When CdCl2 (space group R-3m) is calculated with r²SCAN+rVV10, the magnetic moment per atom is 0.0 μ_B/atom. When trigonal Ti9C8As2 (space group No. 164) is calculated with r2SCAN, the magnetic moment per atom is 0.0 μ_B/atom.